We ran r2SCAN on Ba2Pt4Ga3Sn [P-4m2, No. 115] and found that its absorption of a small sphere in water (400 to 700 nm) is 27 μm²/μm³ and its absorption of a small sphere in water (700 to 1350 nm) is 5.1 μm²/μm³.